## BH₃ on Br/Mo(110) at an Br precoverage of 6.2 atoms/nm², slab cell with a surface area of 1.12 nm²
rev-vdW-DF2 results
net adsorbate charge (Bader partitioning of the electron density): -0.66 e
adsorption-induced work function shift Δφ: 0.09 eV
highest harmonic vibrational frequency of the adsorbate: 2497 cm-1

## RuH₂(PF₃)₃ adsorbate on Ru(0001)
rev-vdW-DF2 results
remark: some starts fell apart, so it may be short-lived
net adsorbate charge (Bader partitioning of the electron density): -0.51 e
ΔΦ (after minus before adsorption) at one adsorbate per 1.59 nm²: 0.12 eV
highest harmonic vibrational frequency of the adsorbate: 967 cm-1

## phenol adsorbed on α-cristobalite SiO2(101) with 2.4 OSiMe3 and 2.4 OH per nm², molecular adsorption, coverage 0.61 nm⁻²
r²SCAN+rVV10 results
remark: distant slab atoms move, so it may depend on the cell's size; one of several forms of this termination
Bader net charge on the adsorbed molecule or its fragments: 0.01 e
vacuum-level change caused by the adsorbate: -0.01 eV

## BuNH2 adsorbed on amorphous HfO2 with 6.7 OH per nm², coverage 0.84 per nm², intact
r²SCAN+rVV10 results
remark: one small patch, and a learned potential made the glass
Bader net charge on the adsorbed molecule or its fragments: 0.06 e
vacuum-level change caused by the adsorbate: -0.36 eV

## Rh(C₂H₅)(CO)₂ adsorbate on Rh(111)
rev-vdW-DF2 results
net adsorbate charge (Bader partitioning of the electron density): -0.27 e
ΔΦ (after minus before adsorption) at one adsorbate per 1.01 nm²: -0.70 eV
highest harmonic vibrational frequency of the adsorbate: 3082 cm-1

## atomic sulfur on chlorine-terminated silicon (100) (2×1) with one chlorine per dimer atom, coverage of 0.85 × 10¹⁴ cm⁻²
r²SCAN+rVV10 results
remark: a bond of the surface opens
Bader net charge on the adsorbed molecule or its fragments: -1.34 e
vacuum-level change caused by the adsorbate: 0.00 eV
adsorbate magnetic moment, Hirshfeld spin analysis, magnitude: 0.00 Bohr magnetons

## Al(CH3CH(CH2)CH3)(acac) adsorbed on Al-terminated RuAl(100), acac: acetylacetonate
rev-vdW-DF2 results
net adsorbate charge (Bader partitioning of the electron density): -1.21 e
ΔΦ (after minus before adsorption) at one adsorbate per 1.61 nm²: -0.03 eV
highest harmonic vibrational frequency of the adsorbate: 3048 cm-1

## SiCl4 adsorbed on bare α-Al2O3(0001), coverage 0.73 per nm², intact
r²SCAN+rVV10 results
remark: at best metastable, as a reacted form is lower in r2SCAN+rVV10
Bader net charge on the adsorbed molecule or its fragments: 0.00 e
vacuum-level change caused by the adsorbate: -0.37 eV

## Ru(chd)(CO)2 adsorbed on Ru/Si-terminated CsCl-type RuSi(110), chd: 1,3-cyclohexadiene
rev-vdW-DF2 results
net adsorbate charge (Bader partitioning of the electron density): -0.38 e
ΔΦ (after minus before adsorption) at one adsorbate per 1.7 nm²: -0.46 eV
highest harmonic vibrational frequency of the adsorbate: 3107 cm-1

## Hf/N-terminated HfN(100) with adsorbed CH₃CHCH
rev-vdW-DF2 results
remark: the program warned about an electronic state
net adsorbate charge (Bader partitioning of the electron density): -0.68 e
ΔΦ (after minus before adsorption) at one adsorbate per 1.03 nm²: 0.19 eV
highest harmonic vibrational frequency of the adsorbate: 3002 cm-1

## MoCp adsorbed on Mo/Si-terminated tetragonal MoSi2(110)
rev-vdW-DF2 results
net adsorbate charge (Bader partitioning of the electron density): 0.17 e
ΔΦ (after minus before adsorption) at one adsorbate per 1.25 nm²: -0.34 eV
highest harmonic vibrational frequency of the adsorbate: 3162 cm-1